Calculated properties

SiO2 on fully strained Si0.75Ge0.25(001) (a∥ = a_Si), Si dangling bond (backed by two Si and one Ge, a centre of the Pb family) near the interface, 0.9 Å into the Si0.75Ge0.25 from interface 1, total charge +1, reaction: Si-H + H in a bond of the channel → bare Si + H2 by HISS (remark: one path at one site in one model; the reactants have a lower arrangement; the same calculation in HSE06 missed its lab check) -> energy of the initial configuration referenced to the lone neutral dangling bond, a free H2 molecule and a hole at the Si0.75Ge0.25 VBM -0.25 eV
near-interface Si dangling bond with one Ge and two Si back-bonds under HfO2/SiO2 on Si-strained Si0.75Ge0.25(001), 0.4 Å into the Si0.75Ge0.25 from interface 1, the upper (001) face of Si0.75Ge0.25 against SiO2, total charge +1, reaction: Si-H + H in a bond of the channel → bare Si + H2 by r²SCAN (remark: one path at one site in one model; the reactants have a lower arrangement; the same calculation in HSE06 missed its lab check) -> energy of the initial configuration referenced to the lone neutral dangling bond, a free H2 molecule and a hole at the Si0.75Ge0.25 VBM 0.03 eV